First-principles data

formula & symmetry & theory & remark & formation energy [eV per atom] \\
\hline
VAu & P21/m & RPA@PBEsol & doubtful: it includes the strain energy of another functional's geometry & -0.03 \\
Cu2Sn2Sr3 & Immm, orthorhombic & AM05 & doubtful: it includes the strain energy of another functional's geometry & -0.36 \\
InTi3 & I4/mmm, tetragonal & PET-OMAD-S (machine-learned potential) & - & -0.17 \\
Ag4Al6IrNi & P4mm, tetragonal & DFT-r2SCAN & - & -0.27 \\
MgSc2Zr & P4/mmm, tetragonal & DFT-r2SCAN & - & -0.05 \\
Ni2PtSi6 & I4/mmm, tetragonal & DFT-r2SCAN & - & -0.35 \\
AsCo2GaNb2 & I-42d, tetragonal & SCAN & doubtful: it includes the strain energy of another functional's geometry & -0.58 \\
Mg3Rh2 & P-3m1, trigonal & DFT-r2SCAN & - & -0.29 \\
NiPt5Rh4 & P3m1, trigonal & DFT-r2SCAN & - & 0.03 \\
CdF6Hf & P-3, trigonal & DFT-PBEsol & - & -3.01 \\
Ge6Si5Sn & P3m1, trigonal & DFT-r2SCAN & - & 0.07 \\
In4Ni2Pd & R-3m, rhombohedral & DFT-HSE06 & - & -0.22 \\
GeIn2Te4 & I-4m2 & DFT-r2SCAN & - & -0.17 \\
AgIn9Ni5 & P31m, trigonal & DFT-PBEsol & - & -0.16 \\
CaK2Se2 & P-3m1, trigonal & DFT-HSE06 & doubtful: it includes the strain energy of another functional's geometry & -1.45 \\
TiMo2TaSe8 & P-6m2 & DFT-HSE06 & doubtful: it includes the strain energy of another functional's geometry & -0.88 \\
AlBiMg2O6 & R3, rhombohedral & vdW-DF2 & doubtful: it includes the strain energy of another functional's geometry & -2.40 \\
LuScSi & I4/mmm, tetragonal & r2SCAN-L & - & -0.64 \\
NiPdSe2 & Pnnm, orthorhombic & DFT-HSE06 & doubtful: it includes the strain energy of another functional's geometry & -0.30 \\
TiSnPtS6 & P3m1 & MS0 & doubtful: it includes the strain energy of another functional's geometry & -0.73 \\
BiIrO8Tl2 & Cmmm, orthorhombic & DFT (LDA) & doubtful: it includes the strain energy of another functional's geometry & -0.98 \\
Co4CuSn5 & P4/mmm, tetragonal & DFT-HSE06 & doubtful: it includes the strain energy of another functional's geometry & 0.25 \\
CrNi6Y & P4/mmm, tetragonal & PET-OMat-S (machine-learned potential) & - & -0.10 \\
Ca3Ga4Si2 & C2/m, monoclinic & DFT-PBEsol & - & -0.49 \\
InIrY & C2/m, monoclinic & DFT-HSE06 & - & -0.72 \\
CaF6MnZn & P312, trigonal & DFT-PBEsol & - & -2.78 \\
Sc8Te3Se & Amm2 & mBEEF & doubtful: it includes the strain energy of another functional's geometry & -0.83 \\
La2Rh2PdSn3 & Amm2 & DFT-r2SCAN & - & -0.84 \\
ordered Al0.4Ga0.6As & Imm2, orthorhombic & DFT-HSE06 & - & -0.54 \\
B2Fe5 & C2/c, monoclinic & DFT-PBEsol & - & -0.27 \\
Mg5S4Te2Zn & P3m1, trigonal & DFT-HSE06 & - & -1.21 \\
Ag2InSbTe4 & C2, monoclinic & r2SCAN+D3(BJ) & doubtful: it includes the strain energy of another functional's geometry & -0.10 \\